{"formula": "4H-silicon carbide", "case": "5 GPa", "xc": "r2SCAN0", "computed lowest direct bandgap [eV]": 5.427, "measured": "SiC (3C, F-43m) at ambient pressure: smallest direct gap = 6.0 eV (298 K)"}
{"formula": "TlCs4Br5", "sg": "No. 79", "case": "(001) plane strained biaxially by -0.5%", "xc": "HSE", "computed lowest direct bandgap [eV]": 4.854}
{"formula": "BiSb3Nb4O16", "sg": "No. 1", "xc": "GGA-PBEsol", "remark": "doubtful: the cell isn't fully relaxed", "lowest zone-center optical phonon frequency (negative if imaginary) [1/cm]": 33.32, "relative permittivity ε_r (electronic contribution, averaged over directions)": 6.265, "long-wavelength refractive index n_∞ averaged over polarisation directions": 2.503}
{"formula": "SiSn", "sg": "No. 160", "xc": "HISS", "computed bandgap energy [eV]": 1.22}
{"formula": "Zn4AsPN6", "sg": "No. 8", "case": "(010) plane strained biaxially by +1%", "xc": "r²SCAN", "total energy per atom referenced to zero strain [meV atom⁻¹]": 2.424, "average of the two in-plane principal stresses (tension taken as positive) [GPa]": 3.513}
{"formula": "Pb2K2Se3", "sg": "No. 12", "xc": "r²SCAN", "remark": "doubtful", "orientationally averaged effective hole mass (harmonic average) [m_e]": 0.513}
{"formula": "ZnMn2Sc3", "sg": "No. 123", "xc": "HSE", "remark": "doubtful", "bulk modulus K [GPa]": 66}
{"formula": "chalcopyrite lithium indium selenide", "sg": "No. 122", "xc": "r2SCAN+D3(BJ)-ATM", "static dielectric constant ε_0": 8.2, "measured": "LiInSe2 (orthorhombic, Pna21): static permittivity = 8.5"}
{"formula": "triiron silicide", "sg": "No. 225", "xc": "rMS-RPBEl", "average DOS within approximately ±0.2 eV of the Fermi level [states/eV per atom]": 0.717, "avg. Fermi velocity v_F [10⁵ m/s]": 2.703, "spin polarization around the Fermi energy [%]": -11.39, "maximum atom-resolved spin moment [μB]": 2.571, "measured": "ordered moment = 2.2 μB (DO3, for Fe, Fe [B] site, 8 Fe neighbours)"}
{"formula": "SnHf2SiO8", "sg": "No. 35", "xc": "r²SCAN", "orientationally averaged effective hole mass (harmonic average) [m_e]": 2.053}
{"formula": "MoCs2Cl4Br2", "sg": "No. 139", "xc": "r²SCAN", "cell length a [Å]": 7.439, "lattice constant c [Å]": 10.70, "theoretical density [g/cm^3]": 3.720, "nearest-neighbor distance averaged over all atoms [Å]": 2.724}
{"formula": "AgPdCa", "sg": "No. 74", "xc": "PET-OMat-S (machine-learned potential)", "G_H [GPa]": 28.35, "Young's modulus E in the Hill approximation [GPa]": 75.46, "Poisson's ratio (Hill)": 0.331, "aggregate compressional wave velocity V_P [km/s]": 4.068, "transverse elastic wave velocity in the polycrystal [km/s]": 2.045, "Debye temperature from elastic wave velocities [K]": 248.4}